GGA-PBE predicts that CaMgZr2P4 [P4/mmm] has a density of 3.901 g/cm³, a mean distance to the nearest neighbour of 2.692 Å, a lattice constant a of 5.414 Å, a lattice constant c of 5.385 Å and a mean distance from the Zr site to its 6 nearest neighbours of 2.702 Å.